According to r2SCAN meta-GGA, Sc4CuZn2Al [R-3m] has a real part of the dielectric function at 633 nm of 1.3 and an absorptive part ε2 of the complex permittivity for 633 nm light of 18. At the r2SCAN+rVV10 shifted to the HSE06 gap level, YErTl2Se4 [P2/m] shows a b-axis refractive index at 589 nm of 2.91, a refractive index na at 589 nm of 2.91 and a refractive index n for 589 nm light polarised normal to (001) of 3.05. At the r2SCAN meta-GGA level, CuPd9Ta2 [P4/mmm] shows a real part of the dielectric function at 633 nm of 9.4 and an absorptive part ε2 of the complex permittivity for 633 nm light of 41. According to r2SCAN meta-GGA, Ca3BiRu4O14 [R-3m] has a number of electrons in occupied 6s states per Bi atom of 1.6, an occupied Bi 6s band center relative to the valence band maximum of -9.04 eV, a number of electrons in occupied 6p states per Bi atom of 1.3, an occupied Bi 6p band center relative to the valence band maximum of -4.38 eV, a number of electrons in occupied 4d states per Ru atom of 5.7 and an occupied Ru 4d band center relative to the valence band maximum of -4.21 eV. At the r2SCAN meta-GGA level, KCoNp2S4 [Cmcm] shows an abs(CQ) for Co of 37.6 MHz and a highest ν_NQR(Co) of 8.05 MHz. At the r2SCAN meta-GGA level, Ca3Ni4Ge2 [C2/m] shows an elastic stiffness constant C46 of 15.0 GPa. According to r2SCAN+U, PuAg2Rb3Cl9 [C2/m] has a formation energy from the elements of -1.77 eV/atom. At the r2SCAN meta-GGA level, Ir2Ni15Sc2 [R-3m] shows a DOS at EF of 0.98 per eV per atom. At the r2SCAN meta-GGA level, Sn2Pd6Si [P-62m] shows a nearest-neighbour Pd–Si distance of 2.43 Å and a nearest-neighbour Pd–Sn distance of 2.67 Å. At the r2SCAN+U level, V2CrAlO6 [R3] shows an effective mass of conduction electrons within the a–b plane of 7.0 mₑ and an effective mass of electrons along the crystallographic c axis of 2.2 mₑ. At the r2SCAN+U level, RbVOF3 [Pbam] shows a rubidium electric field gradient (Vzz) of 2.35 ×10²¹ V/m², a ηQ(Rb) of 0.52, an abs(CQ) for Rb of 7.60 MHz, a highest ν_NQR(Rb) of 3.97 MHz, a vanadium electric field gradient (Vzz) of -4.07 ×10²¹ V/m² and a ηQ(V) of 0.26. At the r2SCAN+rVV10 level, Sc2SbTe [P63/mmc] shows a number of electrons in occupied 3d states per Sc atom of 1.9, an EF-referenced center of mass of the occupied Sc 3d partial DOS of -2.61 eV, a number of electrons in occupied 5s states per Sb atom of 1.6, an EF-referenced center of mass of the occupied Sb 5s partial DOS of -9.98 eV, a number of electrons in occupied 5p states per Sb atom of 4.0 and an EF-referenced center of mass of the occupied Sb 5p partial DOS of -3.06 eV. At the r2SCAN+U+rVV10 shifted to the HSE06 gap level, MnAgRbCl5 [C2/c] shows a long-wavelength index of refraction of 2.64, an ion-clamped dielectric constant of 6.98, a Δn(λ → ∞) of 1.867, a double refraction for 589 nm light of 1.445, an optical absorption edge at 1 μm⁻¹ (direct transitions only) of 1.16 eV and a calculated offset of the absorption onset above the band gap of 0.02 eV. According to r2SCAN meta-GGA, Ni2HoB2 [C2/c] has a mean atoms-in-molecules (AIM) basin volume for Ho of 14.8 Å³, a mean atoms-in-molecules (AIM) basin volume for Ni of 12.8 Å³ and a mean atoms-in-molecules (AIM) basin volume for B of 9.4 Å³. According to r2SCAN meta-GGA, TaNpK2O6 [Fm-3m] has a formation energy from the elements of -2.94 eV/atom. At the r2SCAN meta-GGA level, ZnNi5Fe4 [Pmmm] shows a mean atoms-in-molecules (AIM) basin volume for Fe of 10.7 Å³, a mean atoms-in-molecules (AIM) basin volume for Ni of 11.8 Å³ and a mean atoms-in-molecules (AIM) basin volume for Zn of 11.2 Å³.